Calculations on the (100) facet of tetragonal ordered ZrIn0.5Al0.5 [No. 119] (film 10.4 angstroms in thickness) with r2SCAN yield an average nearest-neighbour interatomic distance of 2.918 Å, a separation of the film's two opposite outermost atomic planes of 8.598 Å and a shortest interatomic distance d_min of 2.843 Å.

With PBEsol, we obtain for hexagonal BaAu2Sn [No. 194] an elastic stiffness coefficient c33 of 62.56 GPa, an elastic stiffness coefficient c44 of 18.45 GPa and a Voigt-Reuss-Hill Poisson ratio ν_VRH of 0.331.